Calculated properties

Crystal & Space group & Case & Functional & Remark & ¹H A-tensor principal component of least magnitude [MHz] & Middle principal ¹H HFC value by magnitude [MHz] & Strongest principal component of the ¹H hyperfine interaction [MHz] \\
\hline
α-Al2O3 & R-3c & Y on Al's site next to interstitial H, charge 0, spin 1/2, about C1 symmetry, nucleus: H with 2 Al at 1.91 to 2.00 Å and 6 O at 2.00 to 2.11 Å, part of the defect and with the most spin & hybrid DFT (HSE06) & this charge is never the stable one & 1403 & 1407 & 1428 \\
HZO (HfZrO4) & No. 7 & W-H pair (W_Hf–H_i), polar orthorhombic phase, Hf and Zr in alternate (001) planes, charge 0, spin 1/2, about C1 symmetry, nucleus: H with 1 W at 1.65 Å and 1 Zr at 2.39 Å, part of the defect, 1.65 Å from the atom with the most spin & hybrid DFT (HSE06) & - & -38.1 & -67.9 & -68.5 \\
rock-salt magnesia & - & Ga-H pair (Ga_Mg–H_i), charge +1, spin 1/2, about C4v symmetry, nucleus: H with 1 O at 1.03 Å and 1 Ga at 1.70 Å, part of the defect and with the most spin & hybrid DFT (HSE06) & this charge is never the stable one & 10.5 & 10.5 & 140 \\
cubic yttrium(III) oxide & - & Ca-H pair (Ca_Y–H_i), charge -1, spin 1/2, on the Y site with 6 O at a mean 2.28 Å, about C1 symmetry, nucleus: H with 1 O at 2.09 Å and 4 Y at 2.32 to 2.58 Å, part of the defect and with the most spin & hybrid DFT (HSE06) & this charge is never the stable one & 1043 & 1047 & 1050 \\